DFT results

Calculations on Rh$_{2}$CuO$_{6}$ in Pnnm, #58 with r2SCAN yield an incompressibility of 200 GPa.

With r2SCAN, we obtain for PtRb$_{2}$ in Fm-3m, #225 a formation energy per atom of 0.0 eV/atom.

Calculations on YLiSF$_{2}$ in P4mm, #99 with r2SCAN yield a calculated density of 3.56 g/cm^3, an E$_{hull}$ (compound itself excluded from the hull) of 26 meV atom⁻¹ and an atomization energy per atom of 5.34 eV/atom.

With HSE06, we obtain for Cs2Hg2O3 in Imm2 a calculated smallest direct band-gap energy E$_{g}$,dir of 3.68 eV.

With r2SCAN, we obtain for Ir$_{2}$ThSi$_{2}$ in P4/nmm, #129 a shear modulus G of 92 GPa and a Young's modulus of 240 GPa.

Calculations on Tl$_{3}$SbTeSe$_{2}$ in P2$_{1}$2$_{1}$2$_{1}$, #19 with r²SCAN+rVV10 yield a formation energy per atom of -0.4 eV/atom.

Calculations on MgNi5 in F-43m with r2SCAN yield a calculated density of 7.39 g/cm^3, an E$_{hull}$ (compound itself excluded from the hull) of 121 meV atom⁻¹, an atomization energy per atom of 4.12 eV/atom and a DOS at E$_{F}$ of 1.14 per eV per atom.

Calculations on Cu$_{2}$Tl$_{2}$SiTe$_{4}$ in Ibam, #72 with r²SCAN+rVV10 yield a shear modulus G of 10.3 GPa and a Young's modulus of 27.8 GPa.

With HSE06, we obtain for Pt$_{2}$BaK$_{2}$Te$_{4}$ in Immm, #71 a calculated energy gap of 0.7 eV.

Calculations on Y$_{2}$LuO$_{4}$F in C2/m, #12 with HSE06 yield a formation energy per atom of -3.7 eV/atom.

Calculations on Ca7Fe2O10 in R-3m with r2SCAN yield a largest site-resolved magnetic moment of 3.56 μB, a volume magnetization μ$_{0M}$ of 0.00 T and an energy advantage of parallel spin alignment over the best alternative arrangement of -187 meV per magnetic atom.

With r2SCAN, we obtain for WNiP in P4/nmm a mean atomic volume of 12 Å³ per atom.

With r²SCAN+D4, we obtain for Cl$_{2}$O$_{6}$ in Cc, #9 a formation energy per atom of 0.1 eV/atom.

With r2SCAN, we obtain for PbIF in Pnma, #62 a formation energy per atom of -1.7 eV/atom.

Calculations on CuMgC$_{2}$O$_{6}$ in P-1, #2 with r2SCAN yield an incompressibility of 110 GPa.

Calculations on TaMnGe in P-62m with r2SCAN (remark: the magnetic order is undecided) yield a largest site-resolved magnetic moment of 2.94 μB, a volume magnetization μ$_{0M}$ of 0.00 T, a Fermi-level spin polarization magnitude of 0.0 % and an energy advantage of parallel spin alignment over the best alternative arrangement of -74 meV per magnetic atom.